Calculated properties

r²SCAN run on a-In-Ga-O (In:Ga = 3:1) containing an O_i defect, charge -2, as an oxide ion, with O bonded to Ga at 1.87 Å, Ga at 1.93 Å, In at 2.12 Å, In at 2.64 Å (remark: a learned potential made the glass) finished: highest harmonic wavenumber of the defect's atoms, with the host held = 598 cm-1, Bader charge of that O = -1.32 e
r2SCAN+rVV10 on rescaled r2SCAN geometries run on Ru2Al3 (I4/mmm, #139), interstitial B (B_i) diffusion (remark: not checked against measurements) finished: migration barrier for diffusion within the (001) plane (without zero-point energy) = 1.84 eV, migration barrier for diffusion within the (001) plane (with zero-point energy from r2SCAN) = 1.81 eV